First-principles data

Task: estimate the PBE result for monoclinic Pt2Pd2SiGe3 (Pm).
Answer: cell volume per atom 16.4 Å^3/atom